An O atom (bonded to 1 In, 1 Ga and 1 Zn at 1.86 to 2.13 Å) in amorphous InGaZnO4 of low density (5.24 g/cm³) (defect-free, quenched sample 8) was studied in r²SCAN with semicore states (remark: such values missed their lab check; a learned potential made the glass), where its C_Q (e²qQ/h) of ¹⁷O equals 3.12 MHz.